Computed values

Crystal; Symmetry; System; Theory; Frequency below which heat is carried in 100 nm grains (50%) [cm-1]; Frequency below which heat is carried in 100 nm grains (90%) [cm-1]
orthorhombic LaYSe3; Pnma; for T = 300 K; r²SCAN+rVV10; 63; 137
Au3F8; P21/c; at 300 K; r²SCAN+rVV10; 34; 122
monoclinic Sm3SbO3; C2/m; for T = 300 K; r2SCAN; 60; 155
HgBeSe2; I-42d; at 300 K; r2SCAN; 44; 156
monoclinic CuScS2; C2/m; for T = 600 K; r2SCAN; 54; 162
rhombohedral Rb2Hf3OF12; R-3m; for T = 600 K; r2SCAN; 50; 192
orthorhombic BiMg2IrO8; Cmmm; for T = 600 K; r2SCAN; 80; 210
LiNdGeO4; Pbcn; at 600 K; r2SCAN; 70; 227
tetragonal InAsO4; I41/amd; for T = 600 K; r2SCAN; 89; 257
perovskite HoGaO3; -; for T = 600 K; r2SCAN; 77; 355
Co2FeSnO6; R3; at 600 K; r²SCAN+U; 96; 215
tetragonal BaSrMnO4; I4mm; for T = 600 K; r²SCAN+U; 84; 349
BaCa3Se4; P63/mmc; at 300 K; r²SCAN+rVV10; 82; 130
monoclinic Ba2TiOF6; Cc; for T = 300 K; r2SCAN; 50; 728
monoclinic Ca2CuRh3O8; Cm; for T = 600 K; r2SCAN; 73; 217
orthorhombic Rb2MoS4; Pnma; for T = 300 K; r²SCAN+rVV10; 30; 65
triclinic CuVF6; P-1; for T = 300 K; r2SCAN; 73; 356
trigonal BiInTeO6; P-31c; for T = 600 K; r2SCAN; 60; 420
tetragonal GeS2; P42/nmc; for T = 600 K; r²SCAN+rVV10; 87; 156
monoclinic BaZr2O5; C2/m; for T = 300 K; r2SCAN; 109; 457
trigonal Rb2NaRhH6; P-3m1; for T = 300 K; r2SCAN; 50; 129
cubic Li4Ga3Si3O12Cl; P-43n; for T = 300 K; r2SCAN; 61; 121
sodalite-type Sr4Al6O12Se; -; for T = 300 K; r2SCAN; 125; 502
hexagonal ScInO3; P63/mmc; for T = 300 K; r2SCAN; 144; 316